DFT results

| compound | space group | method | calculated smallest direct gap [eV] |
|---|---|---|---|
| ordered Sr1.5Ca0.5NF | R-3m, rhombohedral | PBEsol | 1.484 |